Calculated properties

compound, system, method, remark, result
"dried a-SiO2 with strained, exposed Si atoms and 1.4 free OH groups per nm²", "C atom (in C3H9Si; bonded to 3 H and Si; one of 3 alike) of the adsorbed product of the step O-H* + SiMe3(NMe2) → O-SiMe3* + HNMe2, areal coverage of 0.69 per square nanometer", r2SCAN ΔSCF on r2SCAN+rVV10 geometries, "its lab check passed, but had no case like this; one small patch, and a learned potential made the glass; the surface is metastable, as it has a lower form; the product may have lower forms", carbon 1s ionisation energy referred to the adsorbate-free surface's vacuum level after calibration against a single measured line 289.61 eV
(2×2)-O_hcp/Ru(0001) at θ_O = 0.25, "C atom (in C2H6Al; bonded to 3 H and Al, and to Ru of the surface) of reacted AlMe3 (split into C2H6Al (on O and Ru) and CH3 (on Ru)), areal coverage of 0.99 per square nanometer", RPBE ΔSCF on r2SCAN+rVV10 geometries, "its lab check passed, but had no case like this; other products may be lower", "C 1s binding energy (referenced to the Fermi level, calibrated to one measured line) 283.40 eV"
hydroxylated m-HfO2(-111) with terminal and bridging OH coverages of 2.3 and 2.3 nm⁻², "C atom (bonded to H and 2 C) of intact adsorbed hexafluoroacetylacetone (enol), areal coverage of 0.76 per square nanometer", r2SCAN ΔSCF on r2SCAN+rVV10 geometries, "its lab check passed, but had no case like this; at best metastable, as a reacted form is lower; a bond of the surface opens", carbon 1s ionisation energy referred to the adsorbate-free surface's vacuum level after calibration against a single measured line 289.65 eV
"Si(100)-(2×1), with one H on each dimer atom", "C atom (in C5H5Co; bonded to H, 2 C and Co; one of 5 alike) of the adsorbed product of the step Si-H* + CoCp2 → Si-Co(C5H5)* + CpH, coverage 0.85 per nm²", PBEsol ΔSCF on r2SCAN+rVV10 geometries, "its lab check passed, but had no case like this; the product may have lower forms; less sure, as electrons probably drifted into a level that the hole pulls down", carbon 1s ionisation energy referred to the adsorbate-free surface's vacuum level after calibration against a single measured line 289.41 eV
0.5 ML O(3-fold hollow)/Mo(110)-(2×1), "C atom (bonded to 2 H, N and C) of intact adsorbed BuNH2, areal coverage of 0.89 per square nanometer", r2SCAN ΔSCF on r2SCAN+rVV10 geometries, "its lab check passed, but had no case like this", "C 1s binding energy (referenced to the Fermi level, calibrated to one measured line) 285.89 eV"
"hydroxylated α-Al2O3(0001), with 15.3 bridging OH per nm²", "C atom (in C4H12NSi; bonded to 3 H and Si; one of 2 alike) of the adsorbed product of the step O-H* + SiMe2(NMe2)2 → O-SiMe2(NMe2)* + HNMe2, coverage 0.73 per nm²", HSE06 ΔSCF on r2SCAN+rVV10 geometries, "its lab check passed, but had no case like this; the product may have lower forms", carbon 1s ionisation energy referred to the adsorbate-free surface's vacuum level after calibration against a single measured line 288.67 eV